Computed values

crystal	space group	theory	remark	result	experiment
tetragonal Sr2MnRuO6	I4/m	HSE06	-	computed least direct gap 0.91 eV	-
CsRb2PuCl8	P2/m	HSE06	-	computed least direct gap 2.30 eV	-
rhombohedral CsGdS2	R-3m	HSE06	-	computed least direct gap 3.13 eV	-
orthorhombic Ca2GeO4	Fddd	HSE06	-	computed least direct gap 5.47 eV; computed band gap with spin-orbit coupling 5.40 eV	-
terbium gallium garnet (Tb3Ga5O12)	-	HSE06	4f levels left out	computed least direct gap 5.25 eV	-
orthorhombic ordered InAs0.75P0.25	Pmm2	GW (G₀W₀@r2SCAN)	-	computed least direct gap 0.57 eV; quasiparticle weight at valence top 0.73; quasiparticle weight at conduction bottom 0.75; computed band gap with spin-orbit coupling 0.48 eV; computed least direct gap with spin-orbit coupling 0.48 eV	-
monoclinic Tl2CeAg2S4	C2/m	HSE06	-	computed least direct gap 1.87 eV; computed band gap with spin-orbit coupling 1.44 eV; computed least direct gap with spin-orbit coupling 1.74 eV	-
monoclinic C22H42Cl4N4Pd	C2/m	HSE06	-	computed least direct gap 3.60 eV; computed band gap with spin-orbit coupling 3.52 eV	-
triclinic KAg2(SeO3)2	P-1	HSE06	-	computed least direct gap 0.90 eV	-
Na3Mn2SbO6	C2/m	GW (G₀W₀@r2SCAN)	-	computed least direct gap 3.14 eV; computed band gap with spin-orbit coupling 3.14 eV; quasiparticle weight at valence top 0.74; quasiparticle weight at conduction bottom 0.83	-
15R-ZnS	R3m	HSE06	-	computed least direct gap 3.43 eV; computed band gap with spin-orbit coupling 3.41 eV	ZnS (phase not stated): band gap = 3.68 eV (300 K, direct); ZnS (zincblende, F-43m): band gap = 3.7 eV (300 K)
monoclinic Li2Co(CO3)2·4H2O	C2/c	HSE06	-	computed least direct gap 5.14 eV	-
KLiHg2I6	R-3	r2SCAN+rVV10	-	computed least direct gap 2.50 eV; computed band gap with spin-orbit coupling 2.26 eV	-
ZnFeSn2O6	P1	HSE06	-	computed least direct gap 1.15 eV; computed band gap with spin-orbit coupling 1.15 eV	-
BaUTaO6	P-31c	r2SCAN+U	-	computed least direct gap 2.31 eV; computed band gap with spin-orbit coupling 2.07 eV	-
tetragonal ordered Mg0.5Hg0.5S	P-4m2	GW (G₀W₀@r2SCAN)	-	computed least direct gap 2.41 eV; quasiparticle weight at valence top 0.76; quasiparticle weight at conduction bottom 0.80; computed band gap with spin-orbit coupling 2.40 eV; computed least direct gap with spin-orbit coupling 2.40 eV	-
tetragonal Ag5InF8	I-4	HSE06	-	computed least direct gap 2.06 eV; computed band gap with spin-orbit coupling 1.84 eV	-
rhombohedral LiPaNS	R-3m	r²SCAN	-	computed least direct gap 0.61 eV; computed band gap with spin-orbit coupling 0.43 eV	-
monoclinic K2Cr2SiSe6	C2/m	r2SCAN+rVV10	-	computed least direct gap 1.71 eV	-
monoclinic Lu2GeO5	C2/c	HSE06	-	computed least direct gap 5.55 eV; computed band gap with spin-orbit coupling 5.53 eV; computed least direct gap with spin-orbit coupling 5.53 eV	-
orthorhombic TlCuHfS3	Cmcm	HSE06	-	computed least direct gap 1.77 eV; computed band gap with spin-orbit coupling 1.74 eV; computed least direct gap with spin-orbit coupling 1.76 eV	-
TiV3O8	P1	HSE06	-	computed least direct gap 2.35 eV	-
monoclinic LaPtO3	P21/m	HSE06	-	computed least direct gap 0.76 eV	-
SrDyAgSe3	P21/m	HSE06	4f levels left out	computed least direct gap 1.74 eV	-
cubic KAg3Mg4F12	Im-3	HSE06	-	computed least direct gap 4.59 eV; computed band gap with spin-orbit coupling 4.50 eV	-
triclinic C9H6N2O5	P-1	HSE06	-	computed least direct gap 2.98 eV; computed band gap with spin-orbit coupling 2.92 eV	-
CrCoRuAl	F-43m	HSE06	-	computed least direct gap 0.50 eV	-
rhombohedral K3PbRh3O8	R-3m	r²SCAN	-	computed least direct gap 1.82 eV; computed band gap with spin-orbit coupling 1.51 eV	-
trigonal AlSiS3	P-31m	HSE06	-	computed least direct gap 3.24 eV; computed band gap with spin-orbit coupling 3.11 eV	-
triclinic RbCuBr6	P-1	r2SCAN+rVV10	-	computed least direct gap 0.46 eV	-
trigonal RbSc(SO4)2	P-3m1	HSE06	-	computed least direct gap 6.22 eV; computed band gap with spin-orbit coupling 6.17 eV	-
scheelite-type KTcO4	-	r²SCAN	-	computed least direct gap 3.73 eV	-